First-principles data

HSE06 gives substitutional Au in Ge (at the measured lattice, charge 0, spin 1/2, about Cs symmetry, nucleus: Au with 4 Ge at 2.42 to 2.48 Å, part of the defect, 2.48 Å from the atom with the most spin) (remark: transition-metal guests' couplings missed their lab check; sensitive to the k-mesh; rough, as it's sensitive to the k-mesh; the orbital term is left out, and may be large) a principal component of the ¹⁹⁷Au HFC tensor with the smallest absolute value of -3.52 MHz, a ¹⁹⁷Au principal hyperfine coupling constant of intermediate magnitude of -35.8 MHz, a ¹⁹⁷Au principal hyperfine coupling constant of largest magnitude of -52.6 MHz and a core-polarization term of ¹⁹⁷Au A_iso of -5.55 MHz.
HSE06 gives interstitial Au in alpha-Al2O3 (R-3c, No. 167) (charge 0, spin 1/2, about C1 symmetry, nucleus: Au with 3 O at 2.13 to 2.23 Å and 4 Al at 2.28 to 2.41 Å, part of the defect and with the most spin) (remark: transition-metal guests' couplings missed their lab check; this charge is never the stable one) a principal component of the ¹⁹⁷Au HFC tensor with the smallest absolute value of 1856 MHz, a ¹⁹⁷Au principal hyperfine coupling constant of intermediate magnitude of 1858 MHz, a ¹⁹⁷Au principal hyperfine coupling constant of largest magnitude of 1864 MHz and a core-polarization term of ¹⁹⁷Au A_iso of 10.7 MHz.